Calculations on gallium(III) antimonide (GaSb) with DFT-LDA yield a calculated HOMO-LUMO energy gap ΔEHL of 0.100 eV.
Calculations on chromium-site tungsten in VMo2CrO6 [R3, #146] (1 of 4 replaced) with DFT (PBEsol) yield a calculated HOMO-LUMO energy gap ΔEHL of 0.000 eV.
With GAM, we obtain for neutral antisite aluminum on the antimony sublattice (site 3 of 8) in ordered Ga0.875Al0.125Sb [R3m, #160] (simulation box of 48 atoms) a calculated HOMO-LUMO energy gap ΔEHL of 0.000 eV.
With DFT-LDA, we obtain for Pt substituting for Ag in AgGaTe2 [I-42d] (1 in 10) a calculated HOMO-LUMO energy gap ΔEHL of 0.000 eV.
Calculations on substitutional chlorine (site 2 of 2) in hexagonal graphite (carbon) (2.78% Cl doping) with r2SCAN meta-GGA (remark: doubtful: the moment doesn't fit the electron count, so bands are partly filled on this k-mesh) yield a calculated HOMO-LUMO energy gap ΔEHL of 0.000 eV.
With HSE06 hybrid DFT, we obtain for a neutral missing boron atom in HZn2BO4 [P2_1, #4] (simulation box of 32 atoms) a calculated HOMO-LUMO energy gap ΔEHL of 2.684 eV, a total spin moment per cell of 1 μB and a highest spin moment of any atom of 0.731 μB.
With M05-2X, we obtain for CsReF6 [R-3] a calculated HOMO-LUMO energy gap ΔEHL of 6.045 eV and a highest spin moment of any atom of 2.055 μB.
Calculations on tungsten-site platinum in 2H-tungsten(IV) telluride (1 of 8 replaced) with r²SCAN-L yield a calculated HOMO-LUMO energy gap ΔEHL of 0.000 eV.
Calculations on indium-site mercury in InSbSnS [R3m, #160] (1 of 8 replaced) with DFT-LDA yield a calculated HOMO-LUMO energy gap ΔEHL of 0.000 eV.
With HSE06 hybrid DFT, we obtain for a neutral missing germanium atom (next to 3 Ge and 1 Si) in ordered Ge0.75Si0.25 [Pmmn, #59] (simulation box of 32 atoms) a calculated HOMO-LUMO energy gap ΔEHL of 0.000 eV.
Calculations on P substituting for Si in Ca3SiO [Pm-3m] (1 in 7) with DFT (PBEsol) yield a calculated HOMO-LUMO energy gap ΔEHL of 0.000 eV.
With DD-r²SCANH, we obtain for bismuth-site germanium in K2Ca2SbBi [P4mm, #99] (1 of 4 replaced) a calculated HOMO-LUMO energy gap ΔEHL of 1.104 eV, a total spin moment per cell of 1 μB and a highest spin moment of any atom of 0.404 μB.
With DFT (PBEsol), we obtain for a neutral S interstitial in KVS2O8 [R-3] (36-atom cell) a calculated HOMO-LUMO energy gap ΔEHL of 0.099 eV.
Calculations on cadmium-site copper (site 1 of 2) in MgCd2Zn3O6 [Pm, #6] (1 of 4 replaced) with DFT-LDA yield a calculated HOMO-LUMO energy gap ΔEHL of 0.000 eV.
Calculations on lanthanum-site strontium in a sheet of LaTlI (1 of 8 replaced) with HSE06 hybrid DFT yield a calculated HOMO-LUMO energy gap ΔEHL of 0.000 eV.
With GW (G0W0 from r²SCAN), we obtain for neutral interstitial hydrogen in copper(I) chromite (CuCrO2) [C2/m, #12] (simulation box of 32 atoms) a calculated HOMO-LUMO energy gap ΔEHL of 0.962 eV.
Calculations on tellurium-site indium in SnTeS4 [Pmn2_1, #31] (1 of 4 replaced) with DSH yield a calculated HOMO-LUMO energy gap ΔEHL of 0.000 eV.
With HSE06 hybrid DFT, we obtain for a 2D sheet of Ni5AsTe2 a calculated HOMO-LUMO energy gap ΔEHL of 0.000 eV.
With RS-DDH, we obtain for a neutral missing selenium atom in CsCrSe2 [R-3m, #166] (simulation box of 52 atoms) a calculated HOMO-LUMO energy gap ΔEHL of 0.392 eV, a total spin moment per cell of 41 μB and a highest spin moment of any atom of 3.542 μB.
With DFT (PBEsol), we obtain for a neutral missing germanium atom (site 2 of 8) in ordered Ge0.8Si0.2 [Cm, #8] (simulation box of 50 atoms) a calculated HOMO-LUMO energy gap ΔEHL of 0.000 eV.
With DFT (PBEsol), we obtain for a neutral missing gallium atom (site 1 of 2) in Ga4Al4PAs7 [R3, #146] (simulation box of 32 atoms) a calculated HOMO-LUMO energy gap ΔEHL of 0.000 eV.
Calculations on mercury-site lithium (site 2 of 3) in ordered Hg0.6Zn0.4Se [Cm, #8] (1 of 9 replaced) with DFT-LDA yield a calculated HOMO-LUMO energy gap ΔEHL of 0.000 eV.
With TM, we obtain for rubidium-site barium in Rb2K2CdP2 [R-3m, #166] (1 of 8 replaced) a calculated HOMO-LUMO energy gap ΔEHL of 0.000 eV.
Calculations on oxygen-site nitrogen (2-fold site) in indium titanate (In2TiO5) [Cmcm, #63] (1 of 30 replaced) with HSE06 hybrid DFT yield a calculated HOMO-LUMO energy gap ΔEHL of 2.042 eV, a total spin moment per cell of 1 μB and a highest spin moment of any atom of 0.681 μB.
Calculations on a neutral missing carbon atom (site 1 of 3) in GeSi2C2Sn [P1, #1] (simulation box of 24 atoms) with HSE06 hybrid DFT yield a calculated HOMO-LUMO energy gap ΔEHL of 0.192 eV.
Calculations on a neutral missing iron atom in K2FeGeTe4 [I-42m, #121] (simulation box of 32 atoms) with DFT (PBEsol) (remark: doubtful: the moment doesn't fit the electron count, so bands are partly filled on this k-mesh) yield a calculated HOMO-LUMO energy gap ΔEHL of 0.000 eV.
With DD-RSH-CAM, we obtain for Cu substituting for Mg in MgPtO3 [R3c] (1 in 8) a calculated HOMO-LUMO energy gap ΔEHL of 2.957 eV, a total spin moment per cell of 1 μB and a highest spin moment of any atom of 0.901 μB.
Calculations on P substituting for S (site 4 of 4) in Hf2SnS4Se2 [P3m1] (1 in 16) with DFT (PBEsol) (remark: doubtful: the moment doesn't fit the electron count, so bands are partly filled on this k-mesh) yield a calculated HOMO-LUMO energy gap ΔEHL of 0.000 eV.
Calculations on Si substituting for B in LiCa4B3N6 [Im-3m] (1 in 6) with DFT (PBEsol) yield a calculated HOMO-LUMO energy gap ΔEHL of 0.265 eV.
Calculations on Si substituting for Ga (site 1 of 3) in In4Ga3AlSb8 [Pm] (1 in 6) with HSE06 hybrid DFT yield a calculated HOMO-LUMO energy gap ΔEHL of 0.000 eV.
With r²SCAN+rVV10, we obtain for a neutral missing selenium atom in ordered PbSe0.5Te0.5 [I4_1/amd, #141] (simulation box of 32 atoms) a calculated HOMO-LUMO energy gap ΔEHL of 0.000 eV.
With HSE06 hybrid DFT, we obtain for a neutral missing fluorine atom in BaAlGeF [P4/nmm, #129] (simulation box of 32 atoms) a calculated HOMO-LUMO energy gap ΔEHL of 0.000 eV.